Calculated properties

According to r2SCAN meta-GGA, Nd4N2Se3 in C2/m, no. 12 (remark: 4f moments left out) has a net magnetic moment μ of 0.00 μB per atom.

At the r2SCAN+rVV10 level, SrCaPt in F-43m, no. 216 shows a net magnetic moment μ of 0.00 μB per atom.

At the r2SCAN meta-GGA level, NaBaHO in P4/mmm, no. 123 shows a net magnetic moment μ of 0.00 μB per atom.

According to r2SCAN meta-GGA, melilite-type Y2Be2GeO7 has a net magnetic moment μ of 0.00 μB per atom.

According to r2SCAN meta-GGA, LiMg6Zn2ScO10 in C2/m, no. 12 has a net magnetic moment μ of 0.00 μB per atom.

According to r2SCAN+rVV10, TlPb2Cl7 in P21/m, no. 11 has a net magnetic moment μ of 0.00 μB per atom.

According to r2SCAN meta-GGA, SnICl in P63mc has a net magnetic moment μ of 0.00 μB per atom.

At the r2SCAN meta-GGA level, Li4ZnBeO4 in I-42m, no. 121 shows a net magnetic moment μ of 0.00 μB per atom.